First-principles data

| Crystal | Space group | Case | Theory | Remark | Result |
|---|---|---|---|---|---|
| ordered In0.5Ga0.25Al0.25N | #156 | - | hybrid DFT (HSE06) | - | calculated min. direct gap 1.549 eV |
| HgRhF6 | #148 | - | vdW-DF-cx | - | net magnetization 0.12 μ_B/atom |
| ordered Hg0.25Zn0.5Cd0.25S0.25Se0.75 | #8 | -1.5% biaxial strain in the (001) plane | hybrid DFT (HSE06) | without LO-TO splitting | highest optical phonon frequency at Γ 275 cm^-1 |
| Na2Li2ZrO4 | #12 | - | DFT (r2SCAN) | - | CBM effective mass 0.65 m_0 |
| SrCa3Ag | #221 | - | PET-OMAD-S (machine-learned potential) | - | volume per atom 39.6 Å^3/atom |
| PbSiGe2 | Pmm2 | - | GAM | - | Debye temperature derived from elastic moduli 257.3 K |
| Cs2TeO3 (cesium tellurite) | #150 | - | DFT (r2SCAN) | - | minimum optical phonon frequency ω_min at the Γ point (imaginary modes negative) 45.87 cm^-1; average high-frequency dielectric constant 2.805; static refractive index n(0) averaged over directions 1.675; ne − no -0.036 |
| Ni3Au3Pd2 | #21 | - | DFT (r2SCAN) | - | ΔHf 0.06 eV per atom |